First-principles data

LAK predicts that rhombohedral B$_{2}$PSb (space group R3m, no. 160) has a computed band gap E$_{g}$ of 0.71 eV. DFT-HSE06 predicts that monoclinic Eu$_{2}$NiCuAl$_{4}$ (space group Pm, no. 6) has a computed band gap E$_{g}$ of 0.00 eV. When ZnMoO4 (P2/c) is measured, the band gap is 3.22 eV (wolframite). B3PW91 predicts that monoclinic zinc molybdate has a computed band gap E$_{g}$ of 4.02 eV. PBEsol+DMFT predicts that cubic Cu$_{4}$ZnCdO$_{8}$ (space group F-43m, no. 216) has a computed band gap E$_{g}$ of 2.44 eV. DFT-HSE06 gives trigonal Pt$_{2}$NiCuAl$_{6}$ (space group P3m1, no. 156) a computed band gap E$_{g}$ of 0.00 eV. GW (G0W0 from r²SCAN) predicts that a freestanding sheet of monoclinic CaPb$_{2}$Br$_{6}$ (space group C2/m, no. 12) (1 ML) has a computed band gap E$_{g}$ of 5.47 eV. optB88-vdW gives the (100) surface of YPt5Al2 (space group I4/mmm) (4.1 Å film) a computed band gap E$_{g}$ of 0.00 eV. DFT-HSE06 predicts that an orthorhombic LaAuAl(100) slab (space group Imm2, no. 44) (4.6-Å-thick slab) has a computed band gap E$_{g}$ of 0.00 eV. DFT (LDA) predicts that a hexagonal MoNiCu(11-20) slab (space group P-6m2, no. 187) (10.2-Å-thick slab) has a computed band gap E$_{g}$ of 0.00 eV. DFT-HSE06 gives a tetragonal Cu$_{4}$MnSe$_{4}$(001) slab (space group I-42m, no. 121) (11.1-Å-thick slab) a computed band gap E$_{g}$ of 0.00 eV. DFT-PBEsol gives rhombohedral Ni$_{2}$AgSn$_{4}$ (space group R-3m, no. 166) a computed band gap E$_{g}$ of 0.00 eV. r²SCAN0 predicts that orthorhombic Ca$_{2}$MgAsBi (space group Cmc2$_{1}$, no. 36) has a computed band gap E$_{g}$ of 2.39 eV.